First-principles data

According to RPBE, a Si dangling bond (backed by three Si, a model of the Pb1 centre) near the interface of interface between SiO₂ and Si(001) in model 2 (1.1 Å into the Si from interface 2, total charge 0, reaction: Si-H → H in one of that atom's back bonds) (remark: one path at one site in one model; the bonds that change differ from those named; an end point may not be fully relaxed; more than one step, with one saddle converged; the same calculation in HSE06 missed its lab check) has an activation barrier in the forward direction of 1.80 eV.